DFT results

Calculations on monoclinic Y₂TaAsO₈ (Cm) (-3% biaxial strain in the (100) plane) with HSE06 yield a calculated lowest direct band-gap energy E_dir of 4.935 eV.